Relaxed structures from a DFT study of Si on Sb's site at the Ga core of the 30° Shockley partial in GaSb (F-43m)

They can include metastable forms and reference structures, such as a clean host or a free molecule. Learned potentials proposed many of the starting structures, and made any amorphous part.

The defect in the dipole's cell (Ga288Sb287Si, charge -1), relaxed in r2SCAN:
576
Lattice="23.1983 -21.2788 1.0439 21.9976 21.2788 -0.9209 0 0 17.3492" pbc="T T T"
Sb 13.526 10.18 -0.388
Ga 31.067 11.063 -0.313
Sb 18.609 6.641 -0.197
Sb 26.127 6.624 -0.165
Ga 21.123 7.514 -0.163
Ga 28.621 7.502 -0.222
Sb 21.085 10.168 -0.176
Sb 28.586 10.154 -0.227
Ga 16.057 11.048 -0.249
Ga 23.593 11.04 -0.171
Sb 16.077 13.713 -0.219
Ga 26.089 14.582 -0.164
Sb 23.707 3.089 -0.078
Ga 18.677 3.99 -0.126
Ga 26.202 3.973 -0.106
Sb 23.59 13.698 -0.133
Ga 18.604 14.585 -0.143
Sb 18.663 17.245 -0.054
Sb 26.117 17.24 -0.084
Ga 21.184 18.146 -0.026
Sb 14.019 -0.48 0.149
Ga 23.829 0.438 0.052
Ga 16.462 0.454 0.058
Ga 14.034 -3.143 0.304
Ga 29.067 -3.095 0.264
Sb 31.697 -7.503 0.433
Sb 34.233 -3.88 0.434
Ga 11.604 -6.829 0.501
Ga 34.219 -6.567 0.535
Sb 11.626 -4.215 0.509
Sb 9.073 -7.583 0.641
Ga 6.604 -3.134 0.773
Ga 36.782 -3.043 0.93
Sb 6.649 -0.454 0.934
Ga 4.212 0.479 1.047
Sb 44.598 -0.463 1.182
Ga 42.122 0.439 1.247
Sb 4.566 3.121 1.305
Sb 36.938 -0.395 1.407
Ga 7.122 3.989 1.375
Sb 7.182 6.651 1.478
Ga 37.318 4.053 1.622
Sb 37.353 6.693 1.658
Ga 9.721 7.501 1.692
Sb 12.362 3.047 1.831
Sb 34.832 3.218 1.825
Ga 32.357 7.563 1.799
Sb 32.333 10.202 1.829
Ga 12.271 11.094 1.758
Ga 14.87 3.98 1.95
Sb 14.818 6.639 1.864
Sb 29.884 6.635 1.938
Sb 17.32 10.176 1.939
Sb 10.366 -0.675 2.005
Ga 29.946 3.98 2.005
Sb 22.372 6.631 2.02
Ga 17.341 7.517 1.963
Ga 24.875 7.504 2.006
Sb 24.836 10.157 1.998
Ga 19.842 11.043 2.013
Ga 27.333 11.032 1.952
Sb 19.844 13.703 2.033
Sb 27.326 13.684 1.987
Sb 32.522 -0.438 2.131
Sb 19.944 3.098 2.069
Sb 27.462 3.09 2.067
Ga 22.446 3.98 2.08
Ga 22.355 14.586 2.054
Sb 22.402 17.246 2.138
Ga 24.906 18.147 2.114
Sb 25.129 -0.447 2.214
Ga 27.623 0.437 2.168
Ga 20.097 0.451 2.242
Ga 22.765 -17.267 2.349
Sb 17.61 -0.445 2.288
Ga 12.735 0.439 2.262
Sb 20.263 -18.171 2.382
Sb 22.832 -14.61 2.429
Ga 25.343 -13.724 2.44
Ga 22.829 -6.636 2.439
Sb 22.769 -3.982 2.37
Ga 17.752 -3.098 2.395
Ga 25.271 -3.099 2.375
Ga 17.847 -13.708 2.494
Sb 17.85 -11.057 2.52
Sb 25.369 -11.065 2.472
Ga 20.349 -10.174 2.473
Ga 27.886 -10.185 2.518
Sb 20.327 -7.52 2.455
Sb 27.879 -7.526 2.492
Ga 15.31 -6.66 2.536
Sb 15.271 -4.006 2.482
Sb 30.355 -3.979 2.477
Ga 32.866 -3.055 2.529
Ga 30.396 -6.64 2.574
Ga 10.333 -3.265 2.615
Sb 32.951 -11.097 2.686
Ga 12.841 -10.222 2.662
Sb 12.83 -7.579 2.694
Sb 35.485 -7.504 2.741
Ga 34.813 0.704 2.66
Ga 7.818 -6.718 2.828
Sb 7.838 -4.074 2.888
Ga 38.022 -6.662 2.987
Ga 8.109 0.452 2.994
Sb 38.072 -3.999 3.073
Ga 40.623 -3.141 3.174
Sb 3.049 -0.462 3.22
Ga 0.576 0.452 3.287
Sb 40.893 -0.481 3.403
Ga 38.427 0.388 3.504
Sb 8.433 3.068 3.529
Sb 38.541 3.082 3.733
Ga 36.109 7.558 3.846
Ga 11.001 3.886 3.924
Sb 11 6.577 3.893
Ga 33.626 4.17 3.985
Sb 33.587 6.777 3.98
Ga 13.523 7.503 4.008
Sb 13.538 10.181 3.956
Ga 31.078 11.051 4.025
Ga 28.627 7.517 4.113
Sb 28.58 10.168 4.119
Ga 16.072 11.052 4.114
Sb 16.07 13.72 4.127
Sb 16.155 3.097 4.162
Sb 31.208 3.091 4.157
Ga 18.67 3.988 4.217
Ga 26.202 3.976 4.23
Sb 18.607 6.641 4.152
Sb 26.135 6.628 4.176
Ga 21.125 7.523 4.188
Sb 21.073 10.175 4.209
Ga 23.586 11.03 4.179
Sb 23.596 13.695 4.212
Ga 18.603 14.569 4.224
Ga 26.096 14.585 4.175
Ga 31.278 0.41 4.309
Sb 23.707 3.104 4.267
Sb 18.646 17.235 4.304
Sb 26.153 17.247 4.251
Ga 21.16 18.144 4.323
Sb 28.807 -0.454 4.392
Sb 21.393 -0.443 4.397
Ga 16.294 0.453 4.427
Ga 23.877 0.452 4.376
Sb 23.998 -18.162 4.511
Ga 26.519 -17.261 4.526
Ga 21.509 -3.095 4.529
Sb 13.793 -0.473 4.544
Ga 19.022 -17.274 4.57
Sb 19.083 -14.615 4.643
Sb 26.595 -14.604 4.613
Ga 21.582 -13.723 4.607
Sb 21.598 -11.065 4.638
Ga 24.105 -10.181 4.636
Sb 24.088 -7.525 4.618
Ga 19.074 -6.64 4.626
Ga 26.599 -6.647 4.645
Sb 19.018 -3.987 4.561
Sb 26.543 -3.992 4.567
Ga 14.007 -3.123 4.645
Ga 29.051 -3.099 4.608
Ga 29.12 -13.724 4.68
Sb 29.159 -11.059 4.701
Ga 16.601 -10.18 4.7
Sb 16.581 -7.53 4.69
Sb 14.116 -11.086 4.795
Ga 31.687 -10.18 4.825
Sb 31.702 -7.502 4.769
Ga 11.541 -6.653 4.848
Sb 34.251 -3.882 4.768
Ga 34.226 -6.569 4.87
Sb 11.52 -3.982 4.862
Sb 9.066 -7.578 4.979
Ga 6.663 -3.148 5.104
Ga 36.823 -3.086 5.247
Sb 6.914 -0.48 5.211
Ga 34.902 0.698 5.174
Ga 4.414 0.451 5.338
Sb 44.511 -0.463 5.555
Ga 42.034 0.445 5.636
Sb 4.594 3.11 5.632
Sb 37.185 -0.466 5.69
Ga 7.136 3.98 5.693
Sb 7.192 6.645 5.803
Ga 37.345 4.059 5.918
Sb 37.363 6.697 5.991
Ga 9.726 7.5 6.022
Sb 34.875 3.197 6.074
Ga 12.265 11.096 6.091
Sb 12.324 3.029 6.189
Sb 14.808 6.625 6.206
Ga 32.348 7.574 6.183
Sb 32.333 10.21 6.187
Ga 14.851 3.961 6.296
Ga 29.936 3.985 6.304
Sb 29.875 6.64 6.277
Ga 17.331 7.521 6.311
Ga 24.86 7.516 6.335
Sb 17.367 10.178 6.283
Ga 27.303 11.024 6.301
Sb 27.316 13.676 6.332
Sb 32.748 -0.38 6.411
Sb 19.951 3.104 6.404
Sb 27.454 3.092 6.408
Ga 22.443 4.009 6.424
Sb 22.355 6.661 6.387
Sb 24.8 10.165 6.369
Sb 19.856 13.65 6.376
Ga 22.347 14.581 6.396
Ga 24.913 18.151 6.439
Ga 20.125 0.456 6.539
Ga 19.939 10.967 6.512
Sb 22.411 17.242 6.464
Sb 25.095 -0.451 6.578
Sb 17.646 -0.447 6.559
Ga 27.574 0.439 6.551
Sb 20.248 -18.167 6.726
Ga 22.755 -17.265 6.692
Sb 22.766 -3.984 6.713
Ga 17.755 -3.1 6.719
Ga 25.267 -3.102 6.715
Sb 22.827 -14.608 6.769
Ga 17.854 -13.704 6.827
Ga 25.337 -13.715 6.781
Sb 25.37 -11.057 6.809
Ga 20.35 -10.173 6.813
Sb 20.325 -7.519 6.799
Sb 27.888 -7.515 6.828
Ga 22.827 -6.638 6.781
Sb 15.275 -4.008 6.802
Sb 30.378 -3.957 6.807
Ga 12.567 0.425 6.764
Sb 17.853 -11.054 6.86
Ga 27.888 -10.177 6.858
Ga 15.317 -6.662 6.861
Ga 30.41 -6.623 6.907
Ga 32.895 -3.016 6.851
Sb 32.949 -11.099 7.02
Ga 12.843 -10.225 6.962
Sb 12.835 -7.584 6.958
Sb 35.48 -7.502 7.082
Ga 10.301 -3.26 7.141
Ga 7.808 -6.731 7.172
Ga 38.015 -6.658 7.34
Sb 7.813 -4.09 7.261
Sb 38.051 -3.992 7.44
Ga 40.596 -3.123 7.521
Sb 3.105 -0.456 7.481
Ga 7.934 0.476 7.501
Ga 0.63 0.455 7.564
Sb 10.289 -0.668 7.752
Sb 40.769 -0.457 7.798
Ga 38.283 0.48 7.943
Sb 8.392 3.089 7.886
Sb 38.511 3.141 8.085
Sb 10.987 6.583 8.234
Ga 36.107 7.564 8.181
Ga 10.977 3.897 8.272
Ga 33.641 4.007 8.296
Sb 33.623 6.665 8.304
Ga 13.514 7.504 8.342
Sb 13.528 10.181 8.285
Sb 28.58 10.155 8.448
Ga 16.065 11.036 8.425
Ga 31.063 11.063 8.362
Sb 16.184 3.105 8.496
Sb 31.175 3.12 8.483
Ga 18.686 4.022 8.548
Sb 26.115 6.633 8.511
Sb 18.65 6.674 8.477
Ga 28.611 7.503 8.453
Ga 21.116 7.742 8.507
Si 21.087 10.165 8.499
Ga 23.375 10.969 8.503
Sb 23.575 13.647 8.543
Sb 16.086 13.706 8.455
Ga 18.618 14.582 8.531
Ga 26.062 14.562 8.511
Ga 31.406 0.477 8.554
Sb 23.705 3.095 8.597
Ga 26.198 3.983 8.568
Sb 18.663 17.243 8.621
Sb 26.109 17.225 8.591
Ga 21.182 18.149 8.649
Sb 21.34 -0.444 8.747
Sb 28.913 -0.445 8.689
Ga 23.828 0.444 8.726
Ga 16.466 0.466 8.732
Sb 24.01 -18.161 8.839
Sb 14.023 -0.474 8.824
Ga 19.018 -17.268 8.916
Ga 26.53 -17.263 8.851
Sb 26.6 -14.606 8.941
Ga 21.58 -13.721 8.948
Sb 19.002 -3.983 8.901
Sb 26.554 -3.983 8.901
Ga 21.496 -3.095 8.867
Ga 29.067 -3.095 8.938
Sb 19.078 -14.609 8.985
Ga 29.127 -13.734 9.01
Sb 21.602 -11.063 8.976
Sb 29.16 -11.067 9.037
Ga 16.59 -10.184 9.038
Ga 24.108 -10.178 8.976
Sb 16.564 -7.531 9.03
Sb 24.096 -7.521 8.954
Ga 19.059 -6.638 8.966
Ga 26.608 -6.64 8.981
Ga 14.035 -3.138 8.979
Sb 14.092 -11.065 9.132
Sb 31.696 -7.503 9.107
Sb 34.231 -3.88 9.108
Ga 31.686 -10.182 9.16
Ga 11.604 -6.827 9.176
Ga 34.217 -6.567 9.209
Sb 11.627 -4.213 9.183
Sb 9.073 -7.584 9.315
Ga 6.596 -3.141 9.448
Ga 36.78 -3.041 9.604
Sb 6.646 -0.46 9.609
Ga 4.211 0.479 9.722
Sb 44.597 -0.461 9.857
Ga 42.123 0.443 9.922
Sb 4.566 3.121 9.98
Ga 7.121 3.989 10.049
Sb 36.937 -0.394 10.081
Sb 7.181 6.651 10.153
Ga 37.317 4.054 10.297
Sb 37.353 6.694 10.332
Ga 9.719 7.5 10.365
Ga 12.266 11.094 10.425
Sb 12.363 3.048 10.505
Sb 34.832 3.219 10.5
Sb 14.821 6.642 10.534
Ga 32.355 7.563 10.472
Sb 32.335 10.202 10.5
Ga 19.941 10.975 10.479
Ga 14.87 3.985 10.621
Sb 29.882 6.635 10.61
Sb 22.35 6.66 10.649
Ga 17.34 7.531 10.614
Sb 17.367 10.186 10.593
Sb 24.8 10.167 10.628
Ga 27.303 11.029 10.616
Sb 10.366 -0.675 10.679
Sb 19.946 3.104 10.738
Sb 27.46 3.091 10.738
Ga 22.44 4.01 10.743
Ga 29.945 3.98 10.679
Ga 24.855 7.518 10.684
Sb 19.852 13.654 10.689
Sb 27.322 13.681 10.657
Ga 22.342 14.583 10.705
Sb 32.521 -0.437 10.806
Ga 27.623 0.439 10.841
Sb 22.401 17.243 10.81
Ga 24.903 18.145 10.785
Sb 25.13 -0.449 10.885
Ga 12.734 0.44 10.936
Ga 20.098 0.456 10.915
Ga 22.766 -17.266 11.024
Sb 22.77 -3.982 11.044
Ga 25.272 -3.1 11.048
Sb 17.612 -0.442 10.962
Sb 20.263 -18.168 11.057
Sb 22.832 -14.61 11.104
Ga 25.343 -13.724 11.115
Sb 25.369 -11.065 11.147
Ga 20.349 -10.173 11.147
Sb 20.328 -7.52 11.13
Ga 22.829 -6.636 11.114
Ga 17.753 -3.096 11.069
Ga 17.847 -13.707 11.169
Sb 17.851 -11.057 11.195
Ga 27.885 -10.185 11.193
Sb 27.878 -7.526 11.167
Ga 15.31 -6.659 11.21
Ga 30.396 -6.64 11.249
Sb 15.272 -4.004 11.156
Sb 30.355 -3.979 11.151
Ga 32.866 -3.055 11.204
Ga 12.843 -10.222 11.335
Ga 10.332 -3.265 11.289
Ga 34.812 0.705 11.335
Sb 32.947 -11.098 11.359
Sb 12.831 -7.579 11.368
Sb 35.485 -7.504 11.413
Ga 7.814 -6.719 11.501
Sb 7.837 -4.075 11.561
Ga 38.024 -6.662 11.651
Sb 38.071 -3.999 11.745
Ga 8.108 0.45 11.667
Ga 40.622 -3.135 11.841
Sb 3.049 -0.463 11.895
Ga 0.576 0.453 11.961
Sb 40.892 -0.477 12.076
Ga 38.426 0.39 12.178
Sb 8.432 3.067 12.203
Sb 38.54 3.084 12.408
Ga 36.109 7.559 12.521
Ga 11 3.886 12.596
Sb 10.999 6.577 12.566
Sb 13.538 10.181 12.618
Ga 33.625 4.17 12.66
Sb 33.587 6.778 12.653
Ga 13.523 7.503 12.675
Ga 16.072 11.053 12.742
Ga 31.077 11.05 12.692
Sb 16.155 3.096 12.834
Sb 31.208 3.091 12.831
Sb 18.607 6.641 12.807
Sb 26.134 6.628 12.839
Ga 21.125 7.523 12.836
Ga 28.627 7.517 12.785
Sb 21.073 10.175 12.786
Sb 28.58 10.167 12.773
Ga 23.585 11.031 12.827
Sb 16.07 13.721 12.794
Ga 26.096 14.585 12.844
Sb 23.707 3.101 12.921
Ga 18.67 3.988 12.887
Ga 26.201 3.976 12.903
Sb 23.596 13.695 12.867
Ga 18.604 14.569 12.853
Sb 26.153 17.248 12.922
Ga 31.278 0.409 12.984
Ga 23.878 0.45 13.044
Sb 18.646 17.234 12.966
Ga 21.16 18.145 12.99
Sb 28.806 -0.454 13.065
Sb 21.394 -0.443 13.069
Ga 16.294 0.452 13.101
Sb 23.998 -18.161 13.186
Ga 19.022 -17.272 13.246
Ga 26.52 -17.261 13.201
Sb 19.018 -3.987 13.235
Sb 26.543 -3.993 13.241
Ga 21.509 -3.095 13.202
Sb 13.793 -0.473 13.218
Sb 19.083 -14.614 13.319
Sb 26.595 -14.603 13.288
Ga 21.582 -13.723 13.282
Sb 21.598 -11.065 13.313
Ga 24.105 -10.181 13.312
Sb 24.088 -7.525 13.293
Ga 19.074 -6.64 13.3
Ga 26.6 -6.648 13.32
Ga 14.007 -3.123 13.319
Ga 29.051 -3.099 13.282
Ga 29.12 -13.724 13.354
Sb 29.159 -11.059 13.377
Ga 16.601 -10.18 13.375
Sb 16.581 -7.531 13.364
Sb 31.702 -7.502 13.443
Sb 34.25 -3.882 13.442
Sb 14.115 -11.086 13.469
Ga 31.688 -10.179 13.499
Ga 11.54 -6.654 13.522
Ga 34.227 -6.569 13.541
Sb 11.52 -3.982 13.535
Sb 9.066 -7.579 13.651
Ga 6.663 -3.147 13.778
Ga 34.901 0.699 13.848
Ga 36.823 -3.086 13.919
Sb 6.914 -0.479 13.886
Ga 4.414 0.451 14.011
Sb 44.511 -0.463 14.228
Ga 42.034 0.445 14.309
Sb 4.594 3.11 14.306
Sb 37.184 -0.466 14.364
Ga 7.137 3.981 14.367
Sb 7.194 6.646 14.477
Ga 37.345 4.059 14.593
Sb 34.875 3.198 14.749
Sb 37.363 6.697 14.666
Ga 9.728 7.5 14.696
Ga 12.272 11.096 14.759
Sb 12.323 3.028 14.862
Sb 14.805 6.622 14.878
Sb 29.876 6.639 14.948
Ga 32.349 7.574 14.857
Sb 17.317 10.168 14.938
Sb 32.33 10.21 14.857
Ga 14.85 3.956 14.967
Ga 29.937 3.985 14.978
Sb 22.375 6.63 15.019
Ga 17.331 7.508 14.962
Ga 24.877 7.503 15.011
Sb 24.834 10.155 14.999
Ga 19.841 11.036 14.978
Ga 27.332 11.027 14.963
Sb 19.848 13.696 15.032
Sb 27.32 13.679 15.002
Ga 22.359 14.585 15.047
Sb 32.748 -0.38 15.086
Sb 19.95 3.098 15.074
Sb 27.454 3.089 15.079
Ga 22.451 3.98 15.087
Sb 22.411 17.245 15.135
Ga 24.916 18.152 15.11
Sb 17.644 -0.45 15.232
Sb 25.094 -0.451 15.249
Ga 27.574 0.437 15.224
Ga 20.124 0.451 15.211
Sb 20.248 -18.167 15.4
Ga 22.755 -17.265 15.366
Sb 22.827 -14.607 15.444
Sb 22.765 -3.985 15.387
Ga 17.755 -3.103 15.393
Ga 25.267 -3.102 15.388
Ga 12.567 0.423 15.437
Ga 17.854 -13.704 15.502
Ga 25.337 -13.715 15.455
Sb 17.852 -11.055 15.536
Sb 25.37 -11.057 15.484
Ga 20.35 -10.173 15.488
Ga 27.889 -10.176 15.534
Sb 20.325 -7.52 15.474
Sb 27.889 -7.515 15.504
Ga 15.316 -6.664 15.535
Ga 22.826 -6.638 15.456
Sb 15.274 -4.01 15.476
Sb 30.378 -3.957 15.482
Ga 32.895 -3.016 15.526
Ga 12.841 -10.225 15.636
Sb 12.834 -7.584 15.632
Ga 30.41 -6.623 15.582
Sb 32.954 -11.098 15.693
Sb 35.48 -7.502 15.754
Ga 7.812 -6.729 15.845
Ga 10.303 -3.26 15.815
Sb 7.815 -4.088 15.935
Ga 38.014 -6.656 16.004
Sb 38.051 -3.991 16.112
Ga 40.598 -3.128 16.188
Sb 3.106 -0.454 16.155
Ga 0.63 0.454 16.238
Ga 7.936 0.478 16.174
Sb 10.289 -0.667 16.427
Sb 40.77 -0.46 16.47
Ga 38.284 0.478 16.617
Sb 8.394 3.091 16.56
Sb 38.512 3.139 16.76
Ga 10.978 3.897 16.947
Sb 10.989 6.583 16.909
Ga 36.106 7.564 16.856
Ga 33.641 4.008 16.971
Sb 33.623 6.665 16.979
Ga 13.517 7.502 17.017
Ga 31.405 0.477 17.229
Sb 16.173 3.092 17.171
Sb 31.174 3.12 17.158
Sb 21.339 -0.446 17.421
Sb 28.912 -0.445 17.364
Sb 24.01 -18.162 17.514
Ga 26.531 -17.263 17.525
Ga 21.495 -3.097 17.542
Ga 19.019 -17.269 17.591
Sb 26.601 -14.605 17.616
Ga 21.579 -13.721 17.622
Sb 24.096 -7.521 17.629
Ga 19.058 -6.64 17.64
Sb 19.002 -3.985 17.575
Sb 26.553 -3.981 17.576
Sb 19.078 -14.61 17.66
Ga 29.128 -13.734 17.684
Sb 21.602 -11.064 17.651
Sb 29.163 -11.066 17.711
Ga 16.588 -10.184 17.713
Ga 24.108 -10.178 17.651
Sb 16.563 -7.532 17.705
Ga 26.607 -6.639 17.656
Sb 14.089 -11.065 17.807
Ga 31.691 -10.182 17.835
